Computed values

A Ga atom (bonded to 4 O; 3.74 Å from the defect) at an O vacancy with one H 3.0 Å away (charge -1; as H on metal; the missing O was bonded to 2 Ga and 2 Zn; the metals nearest to the vacant site are Ga at 1.1 Å, Ga at 1.7 Å, Zn at 2.5 Å, Ga at 3.2 Å and Zn at 3.4 Å) in non-crystalline Ga-Zn oxide of metal composition Ga:Zn = 2:1 was studied in r2SCAN meta-GGA (remark: not checked against measurements; a learned potential made the glass; metals trap two of the electrons; includes a lasting rearrangement of the glass; without the cell's charged background, about 0.2 eV higher per unit of positive charge; with the core hole its sign may differ), where its initial-state Ga 1s binding energy relative to the average for gallium in the defect-free film equals -0.16 eV and its initial-state chemical shift of the Ga 1s XPS binding energy from the same atom's defect-free value equals -0.20 eV.